Calculated properties

compound, symmetry, method, bulk modulus K [GPa]
Sr₅Mg, P4/mmm, PET-OMat-S (machine-learned potential), 13